Computed values

r²SCAN+rVV10 predicts that a wurtzite-phase Al₀.₆₇Sc₀.₃₃N (0001) layer between two grounded Ti-terminated TiN (111) contacts (8 cation planes thick, ordered alloy with zigzag chains of the rarer cation, at +1% biaxial strain, rock-salt TiN strained to fit the film, abrupt single-domain model, at the interface that the polarization points toward) (remark: not checked against measurements) has a number of contacts from film Sc to electrode Ti, normalized by interface area of 24.8 per nm², a shortest Sc(film)–Ti(electrode) distance of 2.78 angstrom, an interatomic distance averaged over Sc(film)···Ti(electrode) contacts of 3.70 angstrom, a number of contacts from film Al to electrode Ti, normalized by interface area of 21.3 per nm², a shortest Al(film)–Ti(electrode) distance of 3.00 angstrom and an interatomic distance averaged over Al(film)···Ti(electrode) contacts of 3.02 angstrom.
r²SCAN+rVV10 gives a shorted metal/Ga₀.₆₇Sc₀.₃₃N/metal structure ((0001)-oriented wurtzite film, Ti(0001) electrodes) (8 cation planes thick, ordered alloy with zigzag chains of the rarer cation, hcp Ti strained to fit the film, single domain, at the interface that the polarization points toward) (remark: not checked against measurements; an electrode reconstructed; an interface reacted; the film reconstructed here) a number of contacts from film Sc to electrode Ti, normalized by interface area of 24.7 per nm², a shortest Sc(film)–Ti(electrode) distance of 2.89 angstrom and an interatomic distance averaged over Sc(film)···Ti(electrode) contacts of 3.17 angstrom.